Q: What does HSE06 on r2SCAN geometries give for an In atom (bonded to 5 O; 3.50 Å from the defect) at an O vacancy (charge +2; the missing O was bonded to 2 In and 1 Zn; nearest metals Zn at 2.0 Å, In at 2.4 Å, In at 2.5 Å, In at 3.4 Å and In at 3.5 Å) in amorphous In-Ga-Zn-O (In:Ga:Zn = 5:1:3) (remark: such values missed their lab check, which had only other elements; a learned potential made the glass)?
A: The C_Q (e²qQ/h) of ¹¹⁵In is -319 MHz.

Task: estimate the r²SCAN result for an In atom (bonded to 5 O; to 6 O without the defect; 2.52 Å from the defect) at an O vacancy (charge +2; the missing O was bonded to 1 In, 2 Ga and 1 Zn; nearest metals Ga at 2.4 Å, Zn at 2.5 Å, In at 2.5 Å, Ga at 2.8 Å and Ga at 3.6 Å) in amorphous In-Ga-Zn-O (In:Ga:Zn = 1:2:1) (remark: such values missed their lab check, which had only other elements; a learned potential made the glass).
Answer: C_Q (e²qQ/h) of ¹¹⁵In 268 MHz and quadrupolar asymmetry 0.15

Task: estimate the HSE06 on r2SCAN geometries result for an In atom (with a share of the trapped electrons; neighbours O at 2.12, 2.14, 2.20 and 2.63 Å; nearest metal In at 2.69 Å; 2.9 Å from the defect) at interstitial H (charge -1; as a hydroxyl; nearest metals In at 2.4 Å, In at 2.4 Å, In at 2.5 Å, In at 2.9 Å and Ga at 3.0 Å) in amorphous In-Ga-Zn-O (In:Ga:Zn = 4:1:1) (remark: such values missed their lab check, which had only other elements; a learned potential made the glass; metals trap two of the electrons, and in HSE06 such forms are almost never as stable as charge +1; includes a lasting rearrangement of the glass).
Answer: C_Q (e²qQ/h) of ¹¹⁵In -349 MHz and quadrupolar asymmetry 0.70

Task: estimate the HSE06 on r2SCAN geometries result for an In atom (bonded to 6 O at 2.02 to 2.44 Å) in amorphous In-Ga oxide (In:Ga = 1:1) (defect-free, quenched sample 2) (remark: such values missed their lab check, which had only other elements; a learned potential made the glass).
Answer: C_Q (e²qQ/h) of ¹¹⁵In -249 MHz

Q: What does LAK on r2SCAN geometries give for an In atom (bonded to 4 O; to 5 O without the defect; 2.29 Å from the defect) at an O vacancy (charge +2; the missing O was bonded to 2 In and 1 Zn; nearest metals In at 1.9 Å, In at 2.3 Å, Zn at 2.4 Å, Ga at 3.4 Å and Ga at 3.5 Å) in InGaZnO4 in the amorphous state (remark: such values missed their lab check, which had only other elements; a learned potential made the glass; includes a lasting rearrangement of the glass)?
A: The C_Q (e²qQ/h) of ¹¹⁵In is 203 MHz.

Task: estimate the HSE06 on r2SCAN geometries result for an In atom (bonded to 5 O; 3.69 Å from the defect) at an O vacancy holding one H (charge -1; as H on metal; the missing O was bonded to 2 In and 1 Zn; nearest metals Ga at 1.1 Å, Zn at 1.8 Å, Zn at 2.0 Å, In at 3.3 Å and Zn at 3.4 Å) in amorphous In-Ga-Zn-O (In:Ga:Zn = 3:1:1) (remark: such values missed their lab check, which had only other elements; a learned potential made the glass; it may ionize in a larger cell; metals trap two of the electrons, and in HSE06 such forms are almost never as stable as charge +1).
Answer: C_Q (e²qQ/h) of ¹¹⁵In -303 MHz

Q: What does LAK on r2SCAN geometries give for an In atom (bonded to 5 O; 3.66 Å from the defect) at interstitial H (charge +1; as a hydroxyl; nearest metals Ga at 2.4 Å, In at 2.7 Å, Ga at 2.8 Å, In at 2.8 Å and In at 2.8 Å) in amorphous In-Ga-Zn-O (In:Ga:Zn = 4:2:3) (remark: such values missed their lab check, which had only other elements; a learned potential made the glass)?
A: The C_Q (e²qQ/h) of ¹¹⁵In is 102 MHz.

Task: estimate the r²SCAN result for an In atom (bonded to 5 O at 2.05 to 2.25 Å) in amorphous In-Ga-Zn-O (In:Ga:Zn = 5:1:6) (defect-free, melt-quenched sample 2) (remark: such values missed their lab check, which had only other elements; a learned potential made the glass).
Answer: C_Q (e²qQ/h) of ¹¹⁵In 151 MHz and quadrupolar asymmetry 0.33

Task: estimate the r²SCAN result for an In atom (bonded to 6 O; 3.56 Å from the defect) at an O vacancy holding one H (charge -1; as H on metal; the missing O was bonded to 3 In and 1 Zn; nearest metals Zn at 1.9 Å, In at 2.2 Å, In at 2.6 Å, In at 3.1 Å and Zn at 3.7 Å) in amorphous In-Ga-Zn-O (In:Ga:Zn = 1:1:2) (remark: such values missed their lab check, which had only other elements; a learned potential made the glass; metals trap two of the electrons, and in HSE06 such forms are almost never as stable as charge +1; includes a lasting rearrangement of the glass).
Answer: C_Q (e²qQ/h) of ¹¹⁵In 126 MHz and quadrupolar asymmetry 0.51

Task: estimate the r²SCAN result for an In atom (bonded to 5 O at 2.04 to 2.35 Å) in amorphous In-Zn mixed oxide with a molar In-to-Zn ratio of 5:1 (defect-free, melt-quenched sample 2) (remark: such values missed their lab check, which had only other elements; a learned potential made the glass).
Answer: C_Q (e²qQ/h) of ¹¹⁵In 268 MHz and quadrupolar asymmetry 0.26

Task: estimate the r²SCAN result for an In atom (bonded to 5 O; 2.51 Å from the defect) at interstitial H (charge +1; as a hydroxyl; nearest metals In at 2.5 Å, In at 2.5 Å, In at 2.7 Å, In at 2.8 Å and In at 2.9 Å) in amorphous In2O3 (remark: such values missed their lab check, which had only other elements; a learned potential made the glass).
Answer: C_Q (e²qQ/h) of ¹¹⁵In 172 MHz and quadrupolar asymmetry 0.29

Task: estimate the r²SCAN result for an In atom (bonded to 6 O; 2.92 Å from the defect) at interstitial H (charge +1; as a hydroxyl; nearest metals In at 2.6 Å, In at 2.7 Å, In at 2.8 Å, Ga at 2.8 Å and In at 2.9 Å) in amorphous In-Ga-Zn-O (In:Ga:Zn = 3:1:2) (remark: such values missed their lab check, which had only other elements; a learned potential made the glass).
Answer: C_Q (e²qQ/h) of ¹¹⁵In 231 MHz and quadrupolar asymmetry 0.44

Task: estimate the r²SCAN result for an In atom (with a share of the trapped electrons; neighbours O at 2.12, 2.15 and 2.23 Å; nearest metal Ga at 2.67 Å; 1.44 Å from the defect) at an O vacancy (charge 0; the missing O was bonded to 2 In, 1 Ga and 1 Zn; nearest metals In at 1.4 Å, Ga at 1.6 Å, In at 2.5 Å, Zn at 2.6 Å and Ga at 3.7 Å) in amorphous In-Ga-Zn-O (In:Ga:Zn = 1:3:2) (remark: such values missed their lab check, which had only other elements; a learned potential made the glass; the sign means little, as η is near 1).
Answer: C_Q (e²qQ/h) of ¹¹⁵In 316 MHz and quadrupolar asymmetry 0.96

Task: estimate the LAK on r2SCAN geometries result for an In atom (bonded to 5 O; 2.95 Å from the defect) at an O vacancy holding one H (charge -1; as H on metal; the missing O was bonded to 3 In; nearest metals In at 2.1 Å, In at 2.1 Å, In at 2.2 Å, Ga at 3.3 Å and In at 3.3 Å) in amorphous In-Ga-Zn oxide (In:Ga:Zn = 2:1:2) (remark: such values missed their lab check, which had only other elements; a learned potential made the glass; metals trap two of the electrons, and in HSE06 such forms are almost never as stable as charge +1).
Answer: C_Q (e²qQ/h) of ¹¹⁵In 150 MHz

Q: What does LAK on r2SCAN geometries give for an In atom (bonded to 6 O at 2.07 to 2.46 Å) in amorphous In-Zn oxide (In:Zn = 1:2) (defect-free, quenched sample 2) (remark: such values missed their lab check, which had only other elements; a learned potential made the glass)?
A: The C_Q (e²qQ/h) of ¹¹⁵In is -219 MHz.

Q: What does HSE06 on r2SCAN geometries give for an In atom (bonded to 5 O at 2.06 to 2.24 Å) in amorphous In-Zn oxide (In:Zn = 1:1) (defect-free, quenched sample 2) (remark: such values missed their lab check, which had only other elements; a learned potential made the glass)?
A: The C_Q (e²qQ/h) of ¹¹⁵In is 308 MHz.